formula; symmetry; theory; calculated energy by which the lowest direct gap exceeds the band gap with the DD-RSH-CAM functional [eV]
Ag2HgGeS4; Pc; DD-RSH-CAM with spin-orbit coupling; 0.00